Calculated properties

We ran DD-PBE0 on HSE06 geometries on Zr on Hf's site in HfO2 (space group Pca21) (charge -1, spin 1/2, about C1 symmetry, nucleus: Zr with 7 O at 2.10 to 2.29 Å, part of the defect and with the most spin) (remark: hardly checked against measurements for such a metal; the electron may be partly the host's own; the orbital term is left out, and may be large; the isotropic part lacks core polarization) and found that its axial ⁹¹Zr hyperfine coupling b (A∥ = a + 2b) is -18.7 MHz.
We ran HSE06 on r2SCAN geometries on a Ga atom (bonded to 4 O; 3.98 Å from the defect) at an O vacancy with one H 3.7 Å away (charge -1; as H on metal; the missing O was bonded to 1 In, 1 Ga and 2 Zn; the metals nearest to the vacant site are Zn at 1.6 Å, In at 2.0 Å, In at 2.2 Å, Zn at 2.3 Å and Ga at 3.0 Å) in amorphous oxide with a metal composition of In:Ga:Zn = 4:2:3 (remark: such values missed their lab check; a learned potential made the glass; it may ionize in a larger cell; metals trap two of the electrons, and in HSE06 such forms are almost never as stable as charge +1) and found that its quadrupole coupling C_Q of ⁷¹Ga is -14.7 MHz.
We ran transition-state theory on RPBE with r2SCAN+rVV10's prefactor on a single adatom of Nb at a step of type A (square microfacet) on Cu(111) (remark: the same calculation in r2SCAN+rVV10 missed its lab check on barriers; the adatom is metastable, as it's lower once it enters or rearranges the surface) and found that its rate per path of hopping along the step's foot (25 °C) is 6.2e+07 s⁻¹, its rate per path of hopping along the step's foot (100 °C) is 5.2e+08 s⁻¹, its rate per path of hopping along the step's foot (250 °C) is 6e+09 s⁻¹ and its rate per path of hopping along the step's foot (400 °C) is 2.3e+10 s⁻¹.
When Mo(C₆H₆)* decomposition to Mo* + C₆H₆* on Mo(321) in the presence of 16.2 preadsorbed O per nm² (cell cross-section 1.11 nm^2) is calculated with r2SCAN+rVV10//rev-vdW-DF2 (remark: the same calculation in rev-vdW-DF2 missed its lab check on clean surfaces' barriers; an adsorbed state may be short-lived; the surface itself rearranges; the layer rearranges into a higher form than its reference, and a lower one may exist; a lower path may have been missed; only an estimate, as no saddle converged; the top lies below the separated reactants or products), the activation barrier from the adsorbed reactant is 2.04 eV.
We ran rev-vdW-DF2 with HSE06 band edges on argon at an interstitial site (Arᵢ) in cubic ordered In₀.₂₅Al₀.₇₅As (space group P4̄3m, #215) (ordered alloy, chemical potentials referenced to the elemental phases) (remark: a lower state may be missing; not checked against measurements) and found that its formation energy with Fermi level in mid gap is 3.93 eV and its most stable charge with Fermi level in mid gap is 0.00 e.
We ran LDA on the P21/c monoclinic phase of HfO₂ with Ba dopants at 6.25% of cation sites and charge-neutralizing O vacancies at 3.12% of sites (polar-phase (111) in-plane lattice, ε∥ = +2%, this phase in its lowest-energy epitaxial orientation, single quasirandom Hf₃₀Ba₂O₆₂ supercell) (remark: not checked against measurements; the monoclinic phase is strongly distorted) and found that its shortest edge of the pseudocubic cell is 5.067 Å, its middle edge of the pseudocubic cell is 5.145 Å and its longest edge of the pseudocubic cell is 5.353 Å.
We ran HSE06 on r2SCAN geometries on cubic BaSnO₃ (space group Pm3̄m, #221) (cubic perovskite, ideal tensile test along [111], cell free to relax under zero stress in the other components) (remark: the same calculation in r2SCAN missed its lab check; in r2SCAN an instability sets in before the peak) and found that its ideal tensile strength (estimated at r2SCAN's peak strain) is 43.0 GPa.
We ran r2SCAN on HSE06 geometries on the vacancy-boron pair (VO–BSi) in zircon-type HfSiO₄ (charge +2, spin 1/2, about Cs symmetry, nucleus: Si with 4 O at 1.62 to 1.63 Å, 3.34 Å from the atom with the most spin, mean of 2 alike) and found that its net spin on the atom (in its Voronoi cell) is -0.002 electrons.
We ran a mean-field microkinetic model on optB88-vdW//rev-vdW-DF2 (worse than guessing on published processes) on thermal ALD of CoAl on Al/Co-terminated CoAl(110) from Co(iPr-dad)2, then Al(CH3)2Cl, then H2 (doses: 10 Pa for 2 s then 100 Pa for 10 s then 100 Pa for 10 s, with 5 s purges, iPr-dad: 1,4-diisopropyl-1,4-diazabutadiene) (remark: this model missed its lab check; the model has no sink for the precursor's carbon, so any that stays limits growth; self-limited growth) and found that its net Al growth per cycle (400 °C) is 0.84 atoms/nm² and its net Co growth per cycle (400 °C) is 0.78 atoms/nm².
When iridium-site chromium (CrIr) in orthorhombic IrSi (space group Pnma, #62) is calculated with RPBE on r2SCAN geometries (remark: not checked against measurements), the solution energy (against bulk Cr and bulk Ir) is 0.96 eV.
We ran rev-vdW-DF2 on Pd(111) with one top-layer Pd atom replaced by Rh and found that its height of Rh above the clean surface's top atoms is -0.13 Å, its displacement of Rh from the lattice site is 0.13 Å, its distance from Rh to the nearest Pd is 2.67 Å, its Bader charge of Rh is 0.07 e and its largest displacement of a host atom is 0.03 Å.
We ran ωB97X-D3(BJ) on the pre-reaction complex of the gas-phase ligand exchange WH₂(O)Cl₂ + AlH₃ → WH₃(O)Cl + AlH₂Cl (in the singlet electronic state) and found that its W-Cl distance (bond that the reaction breaks) is 2.28 Å, its W-Cl Mayer bond order (bond that the reaction breaks) is 1.15, its Al-H distance (bond that the reaction breaks) is 1.79 Å, its Al-H Mayer bond order (bond that the reaction breaks) is 0.35, its W-H distance (bond that the reaction forms) is 1.82 Å and its W-H Mayer bond order (bond that the reaction forms) is 0.56.